Computed values

| Formula | Symmetry | Method | Remark | net magnetization [Bohr magnetons per atom] |
|---|---|---|---|---|
| dysprosium nickel phosphide DyNi2P2 | I4/mmm, no. 139 | r2SCAN meta-GGA | 4f moments left out | 0.0 |
| GeV2O6 | P-1, no. 2 | r²SCAN+U | the magnetic order is undecided | 0.2 |
| AgTaWO6 | R3 | r²SCAN+rVV10 | - | 0.0 |
| RbAlF4 | P4/mbm | r²SCAN+rVV10 | - | 0.0 |
| rock-salt germanium monosulfide | - | r2SCAN meta-GGA | - | 0.0 |
| Mg2SeS | P-4m2 | HSE06 hybrid DFT | - | 0.0 |
| lanthanum bismuth telluride La2BiTe | I4_1/amd, no. 141 | DFT (PBEsol) | - | 0.0 |
| barium tin oxide BaSnO2 | P2_1/c, no. 14 | r²SCAN+rVV10 | - | 0.0 |
| Ag2ZnSiSe3S | Cm, no. 8 | HSE06+D3 | - | 0.0 |
| intermetallic Co25Ru4 | I-43m, no. 217 | r2SCAN meta-GGA | - | 1.8 |
| Ni3Ti-type ZrPd3 | - | r2SCAN meta-GGA | - | 0.0 |
| Be16Ge8Si7CP32 | I-4, no. 82 | r²SCANh | - | 0.0 |